optB88-vdW//rev-vdW-DF2 predicts that SiH3N(CH3)2* on Si-terminated CoSi2(111) precovered by CH2CHCH2* at 6.3 nm⁻² (1.12 nm² surface supercell) (remark: the same calculation in rev-vdW-DF2 missed its lab check on clean surfaces; the surface itself rearranges; the search may have missed a lower arrangement of the layer; it binds differently on the clean surface) has an adsorption energy difference from the bare surface (positive if weaker) of 0.47 eV. rev-vdW-DF2 gives Rh(C2H4)2(acac) adsorbed on Rh(111) precovered with 10.2 H per nm² (1.57 nm² cell, acac: acetylacetonate) (remark: this method missed its lab check on clean surfaces; it may split as it lands) an adsorption energy difference from the bare surface (positive if weaker) of 0.35 eV. r2SCAN+rVV10//rev-vdW-DF2 predicts that HCO adsorbed on Ru(0001) precovered with 9.8 O per nm² (1.02 nm² cell) (remark: the same calculation in rev-vdW-DF2 missed its lab check on clean surfaces; an adsorbed state may be short-lived) has an adsorption energy difference from the bare surface (positive if weaker) of 0.47 eV. RPBE//rev-vdW-DF2 predicts that SiH3N(CH3)2 adsorbed on Si-terminated tetragonal WSi2(112) precovered with 4.8 CH3 per nm² (1.24 nm² surface supercell) (remark: the same calculation in rev-vdW-DF2 missed its lab check on clean surfaces; it binds differently on the clean surface) has an adsorption energy difference from the bare surface (positive if weaker) of 0.49 eV. RPBE//rev-vdW-DF2 predicts that CHOH adsorbed on Mo(110) precovered with 10.7 CO per nm² (1.12 nm² cell) (remark: the same calculation in rev-vdW-DF2 missed its lab check on clean surfaces; an adsorbed state may be short-lived) has an adsorption energy difference from the bare surface (positive if weaker) of 1.38 eV. r2SCAN+rVV10//rev-vdW-DF2 gives Co(CH2CHCH2)(CO)3 adsorbed on the H-precovered (15.4 nm⁻²), Co/Si-terminated CoSi(100) surface (1.56 nm² surface supercell) (remark: the same calculation in rev-vdW-DF2 missed its lab check on clean surfaces; an adsorbed state may be short-lived; the energy of spin polarization is rev-vdW-DF2's; the slab's lower magnetic state isn't used) an adsorption energy difference from the bare surface (positive if weaker) of 1.36 eV. r2SCAN+rVV10//rev-vdW-DF2 predicts that AlCl3 adsorbed on Al/Ni-terminated NiAl(110) precovered with 3.0 (EtCp) per nm² (1.64 nm² cell) (remark: the same calculation in rev-vdW-DF2 missed its lab check on clean surfaces; the clean surface's cell may differ in width; it binds differently on the clean surface) has an adsorption energy difference from the bare surface (positive if weaker) of 0.11 eV. r2SCAN+rVV10//rev-vdW-DF2 gives SiH2Cl2 adsorbed on Si-terminated C54-TiSi2(111) precovered with 15.4 F per nm² (1.36 nm² cell) (remark: the same calculation in rev-vdW-DF2 missed its lab check on clean surfaces; the surface itself rearranges; the layer rearranges into a lower form than its reference; an adsorbed state may be short-lived; may include a further rebuilding of the surface; it binds differently on the clean surface) an adsorption energy difference from the bare surface (positive if weaker) of 0.08 eV. rev-vdW-DF2 predicts that N_ad on Cp/Ir(111) with a Cp surface density of 1.9 nm⁻² (1.61 nm² surface supercell) (remark: this method missed its lab check on clean surfaces; the layer has a lower arrangement that the search missed; the clean surface's cell may differ in width) has an adsorption energy difference from the bare surface (positive if weaker) of 0.07 eV. RPBE//rev-vdW-DF2 predicts that SiHI2 adsorbed on Si-terminated tetragonal MoSi2(112) precovered with 3.6 (Cp) per nm² (1.65 nm² cell) (remark: the same calculation in rev-vdW-DF2 missed its lab check on clean surfaces; the layer rearranges into a higher form than its reference, and a lower one may exist; an adsorbed state may be short-lived; the search may have missed a lower arrangement of the layer; the clean surface's cell may differ in width) has an adsorption energy difference from the bare surface (positive if weaker) of 2.01 eV. optB88-vdW//rev-vdW-DF2 gives CoCl2 adsorbed on the mixed aluminum/cobalt-terminated (110) face of CoAl already covered with 6.6 CH3 species per square nanometer (0.91 nm² surface supercell) (remark: the same calculation in rev-vdW-DF2 missed its lab check on clean surfaces; the layer rearranges into a higher form than its reference, and a lower one may exist; it may split as it lands) an adsorption energy difference from the bare surface (positive if weaker) of 0.80 eV. r2SCAN+rVV10//rev-vdW-DF2 predicts that Ni(CH2CHCH2)2 adsorbed on Ni-terminated δ-Ni2Si(100) (axes b < a < c) precovered with 13.4 Si per nm² (1.05 nm² cell) (remark: the same calculation in rev-vdW-DF2 missed its lab check on clean surfaces; the surface itself rearranges; the clean surface was searched harder than the layer; it binds differently on the clean surface) has an adsorption energy difference from the bare surface (positive if weaker) of -0.15 eV. rev-vdW-DF2 predicts that SiH3SiH2 adsorbed on Si-terminated IrSi(011) (axes b < a < c) precovered with 4.4 PF3 per nm² (1.57 nm² surface supercell) (remark: this method missed its lab check on clean surfaces; the surface itself rearranges; a bond is so stretched that an adsorbate may be little more than its pieces; an adsorbate has partly split) has an adsorption energy difference from the bare surface (positive if weaker) of 1.55 eV. rev-vdW-DF2 predicts that Si2Cl6* on Ni/Si-terminated NiSi(111) with 1.9 EtCp/nm² (1.54 nm² surface supercell) (remark: this method missed its lab check on clean surfaces; the clean surface's cell may differ in width) has an adsorption energy difference from the bare surface (positive if weaker) of -0.06 eV. optB88-vdW//rev-vdW-DF2 predicts that AlH(CH3)2 adsorbed on Al-terminated RuAl(100) precovered with 2.5 acac per nm² (1.61 nm² cell, acac: acetylacetonate) (remark: the same calculation in rev-vdW-DF2 missed its lab check on clean surfaces; the clean surface's cell may differ in width) has an adsorption energy difference from the bare surface (positive if weaker) of 0.37 eV. r2SCAN+rVV10//rev-vdW-DF2 gives Si3H8 adsorbed on Si-terminated Mo3Si(110) precovered with 14.8 F per nm² (1.35 nm² cell) (remark: the same calculation in rev-vdW-DF2 missed its lab check on clean surfaces; the surface itself rearranges; the layer rearranges into a lower form than its reference; it may split as it lands; may include a further rebuilding of the surface; it binds differently on the clean surface) an adsorption energy difference from the bare surface (positive if weaker) of 1.83 eV. optB88-vdW//rev-vdW-DF2 gives SiH3N(CH3)2* on Si-terminated NiSi2(111) precovered by N(CH3)2* at 3.5 nm⁻² (1.15 nm² surface supercell) (remark: the same calculation in rev-vdW-DF2 missed its lab check on clean surfaces; it binds differently on the clean surface) an adsorption energy difference from the bare surface (positive if weaker) of 0.33 eV. RPBE//rev-vdW-DF2 predicts that SiH2Cl2/NbSi2(10-12) (Si-terminated, Si precoverage 13.7 nm⁻²) (1.53 nm² surface supercell) (remark: the same calculation in rev-vdW-DF2 missed its lab check on clean surfaces; an adsorbed state may be short-lived; the layer has a lower arrangement that the search missed; it binds differently on the clean surface) has an adsorption energy difference from the bare surface (positive if weaker) of 0.24 eV. rev-vdW-DF2 predicts that SiH3N(CH3)2/PtSi(011) (b < a < c setting, Si-terminated) with 6.3 Cl/nm² preadsorbed (1.58 nm² surface supercell) (remark: this method missed its lab check on clean surfaces; it binds differently on the clean surface) has an adsorption energy difference from the bare surface (positive if weaker) of 1.03 eV. rev-vdW-DF2 predicts that SiH3CH3 adsorbed on Ru/Si-terminated CsCl-type RuSi(110) precovered with 7.2 Cl per nm² (0.97 nm² cell) (remark: this method missed its lab check on clean surfaces; the layer rearranges into a higher form than its reference, and a lower one may exist; it may split as it lands) has an adsorption energy difference from the bare surface (positive if weaker) of 0.64 eV.